We ran SevenNet-l3i5 (machine-learned potential) on Mg2GaAl3O8 [#160] (-1.2% biaxial strain in the (10-10) plane) and found that its total energy per atom referenced to zero strain is 3.138 meV/atom and its average in-plane normal stress (+ tensile, − compressive) is -4.278 GPa.
When A15 V3Au (-0.5% uniaxial strain along [001]) is calculated with CHGNet 0.3.0 (machine-learned potential), the total energy per atom referenced to zero strain is 0.117 meV/atom and the applied uniaxial stress (σ > 0 for tension) is -0.554 GPa.
We ran PBEsol on silicon dioxide [#14] (-2% biaxial strain in the (001) plane) and found that its total energy per atom referenced to zero strain is 1.344 meV/atom and its average in-plane normal stress (+ tensile, − compressive) is -0.741 GPa.
We ran SevenNet-0 (machine-learned potential) on AgFeSnSe4 [#74] (+2% biaxial strain in the (001) plane, other dimensions held) and found that its total energy per atom referenced to zero strain is 6.665 meV/atom and its average in-plane normal stress (+ tensile, − compressive) is 2.189 GPa.